otherwise clean Si(001)-(2×1) surface, reaction CH3* + H* → CH4(g) (recombinative desorption) at neighbouring atoms of two dimers in one row (Si-CH3 and Si-H), lateral cell area of 2.36 nm²
functional: transition-state theory on HSE06-D3(BJ)//r2SCAN+rVV10
remark: r2SCAN+rVV10 missed its lab check on barriers
log10 of k in 1/s for the activated step at a temperature of 400 °C: -7.6
log10 of k in 1/s for the activated step at a temperature of 600 °C: -2.8
log10 of k in 1/s for the activated step at a temperature of 800 °C: 0.1
log10 of k in 1/s for the activated step at a temperature of 1000 °C: 2.2

otherwise clean Si0.5Ge0.5(001)-(2×1) strained to the Si lattice constant (−2.0%), reaction BH* → B* + H* (decomposition of an adsorbed fragment; the group's H moves to a surface Ge atom that is bonded to its site) bridging neighbouring atoms of two dimers in one row (Si and Si), lateral cell area of 2.36 nm²
functional: transition-state theory on rev-vdW-DF2//r2SCAN+rVV10
remark: r2SCAN+rVV10 missed its lab check on barriers; one random arrangement of the alloy; the reference surface relaxed to a lower form; the surface rearranged as it relaxed
log10 of k in 1/s for the activated step at a temperature of 400 °C: -0.5
log10 of k in 1/s for the activated step at a temperature of 600 °C: 2.7
log10 of k in 1/s for the activated step at a temperature of 800 °C: 4.8
log10 of k in 1/s for the activated step at a temperature of 1000 °C: 6.2

amorphous SiO2 with an OH coverage of 4.1 nm⁻², etch step (*O)3Si(OH) + HF(g) + MeOH(g) → (*O)3SiF + CH3OH(g) + H2O(g) (HF replacing OH, with MeOH as the proton's relay), initial Si site coordination: 4 O at 1.59/1.61/1.64/1.65 Å, A_cell = 1.45 nm²
functional: transition-state theory on ωB97M-V//r2SCAN+rVV10
remark: r2SCAN+rVV10 missed its lab check on barriers; one patch of a glass that a learned potential made; one site of one small amorphous model; the products lie above the transition state; the surface is metastable, as it has a lower form
log10 of the surface reaction rate constant in s⁻¹ at 25 °C, from the adsorbed state: -3.6
log10 of the surface reaction rate constant in s⁻¹ at 250 °C, from the adsorbed state: 3.1
log10 of the surface reaction rate constant in s⁻¹ at 600 °C, from the adsorbed state: 6.6

(0001)-oriented β-Si3N4 covered by NH2 and NH species at respective areal densities of 6.0 and 6.0 per nm², etch step (*N)2(*NH)Ge(NH2) + HF(g) + H2O(g) → (*N)2(*NH)GeF + H2O(g) + NH3(g) (HF replacing NH2, with H2O as the proton's relay; Ge in place of the reacting Si atom), 1.50 nm² slab model
functional: transition-state theory on r2SCAN+rVV10
remark: this method missed its lab check on barriers
log10 k (k in s⁻¹, reaction from the adsorbed state, 25 °C): -1.8
log10 k (k in s⁻¹, reaction from the adsorbed state, 250 °C): 4.2
log10 k (k in s⁻¹, reaction from the adsorbed state, 600 °C): 7.3

otherwise adsorbate-free Ge(001)-2×1 at −1.5% in-plane strain, reaction H* + H* → H2(g) (recombinative desorption) at the two atoms of one dimer (Ge-H and Ge-H), lateral cell area of 2.48 nm²
functional: transition-state theory on HSE06-D3(BJ)//r2SCAN+rVV10
remark: r2SCAN+rVV10 missed its lab check on barriers; a higher saddle may lie on the way; other bonds change too; the surface rearranged as it relaxed
log10 of k in 1/s for the activated step at a temperature of 300 °C: -3.1
log10 of k in 1/s for the activated step at a temperature of 400 °C: -0.6
log10 of k in 1/s for the activated step at a temperature of 500 °C: 1.3

2×1-reconstructed clean Si(001), reaction BH3(g) → BH2* + H* (dissociative adsorption; BH2 goes to the Sn atom and H to the Si atom) at the two atoms of one dimer (bare Si and bare Sn), lateral cell area of 2.36 nm²
functional: transition-state theory on RPBE//r2SCAN+rVV10
remark: r2SCAN+rVV10 missed its lab check on barriers
log10 of the surface reaction rate constant in s⁻¹, starting from the adsorbed state, at 400 °C: 11.3
log10 of the surface reaction rate constant in s⁻¹, starting from the adsorbed state, at 600 °C: 11.7
log10 of the surface reaction rate constant in s⁻¹, starting from the adsorbed state, at 800 °C: 12.0
log10 of the surface reaction rate constant in s⁻¹, starting from the adsorbed state, at 1000 °C: 12.2

adsorbate-free amorphous HfO2, ligand transfer O* + Hacnac → O-H* + acnac* (acnac = 4-iminopent-2-en-2-olate), which hands acnac to a top Hf atom (originally bonded to 5 O), A = 1.19 nm² per surface cell
functional: transition-state theory on ωB97M-V//r2SCAN+rVV10
remark: not checked against measurements; one patch of a glass that a learned potential made
log10 of the surface reaction rate constant in s⁻¹ at 150 °C, from the adsorbed state: 8.3
log10 of the surface reaction rate constant in s⁻¹ at 250 °C, from the adsorbed state: 9.1
log10 of the surface reaction rate constant in s⁻¹ at 350 °C, from the adsorbed state: 9.7

Nb(110) with 0.8 Br per nm² on its terrace, etch step *NbBr3 + *Br → NbBr4(g) (the Nb is an adatom, and takes Br from the terrace), 1.23 nm² cell
functional: transition-state theory on rev-vdW-DF2//r2SCAN+rVV10
remark: not checked against measurements; the products lie above the transition state; the saddle may be that of another motion
log10 of the rate constant of the barrier-crossing step at 25 °C, with k in s⁻¹: 4.3
log10 of the rate constant of the barrier-crossing step at 250 °C, with k in s⁻¹: 7.7
log10 of the rate constant of the barrier-crossing step at 600 °C, with k in s⁻¹: 9.5